PBEsol on HSE06 geometries gives the Mo–Al complex (MoIn–AlIn) in cubic indium oxide (charge +1, spin 1, on the In site with 6 O at a mean 2.18 Å and the In site with 6 O at a mean 2.19 Å, about C1 symmetry, nucleus: In with 6 O at 2.16 to 2.28 Å, 3.38 Å from the atom with the most spin) (remark: not a gapped ground state in this method) a quadrupole coupling eQVzz/h of ¹¹⁵In of 174 MHz and a net spin on the atom (in its Voronoi cell) of 0.018 electrons.